PET-OMAD-S+D3(BJ) (machine-learned potential) gives a free-standing 2D crystal of PtSe2 (bilayer, parallel stacking, Se over Se) a binding energy per unit area between the two layers of 0.466 J m-2. LDA+SOC gives a sheet of BSb (two layers, parallel, Sb over Sb) a binding energy per unit area between the two layers of 0.067 J m-2. rev-vdW-DF2 predicts that a sheet of SnSSe (two layers, turned 180°, Se over S) has a binding energy per unit area between the two layers of 0.157 J m-2. LDA predicts that a free-standing 2D crystal of MoSTe (two monolayers stacked with a 180° twist, tellurium above molybdenum) has a binding energy per unit area between the two layers of 0.359 J m-2. PBE+D3(BJ) predicts that a free-standing 2D crystal of BiSbTe3 (double layer, interlayer rotation 180°, Te–Te eclipsed across the interface) has a binding energy per unit area between the two layers of 0.231 J m-2. SevenNet-l3i5+D3(BJ) (machine-learned potential) gives a sheet of Sb2SeTe2 (two layers, turned 180°, Se over a deeper Te) a binding energy per unit area between the two layers of 0.370 J m-2. LDA gives a free-standing 2D crystal of C (parallel-stacked bilayer with C in the hollow position) a binding energy per unit area between the two layers of 0.146 J m-2. PET-OMAD-S+D3(BJ) (machine-learned potential) gives a free-standing 2D crystal of Bi2SeTe2 (double layer, interlayer rotation 180°, Te–Te eclipsed across the interface) a binding energy per unit area between the two layers of 0.381 J m-2. LDA predicts that a free-standing 2D crystal of MoTe2 (double layer, interlayer rotation 180°, Te–Te eclipsed across the interface) has a binding energy per unit area between the two layers of 0.111 J m-2. SevenNet-l3i5+D3(BJ) (machine-learned potential) predicts that a free-standing 2D crystal of ordered In0.5Ga0.5Te (double layer, 180° relative rotation, Te facing a hollow of the other layer) has a binding energy per unit area between the two layers of 0.300 J m-2. PBE+D3(BJ) gives a free-standing 2D crystal of Bi2Se2Te (two monolayers stacked with a 180° twist, selenium above tellurium) a binding energy per unit area between the two layers of 0.381 J m-2. PBE+D3(BJ) predicts that a free-standing 2D crystal of Bi2Te3 (bilayer, parallel stacking, Te over Te) has a binding energy per unit area between the two layers of 0.229 J m-2.